DFT results

- TiZnGe in P-6m2: PBEsol average volume per atom 14.9 A^3/atom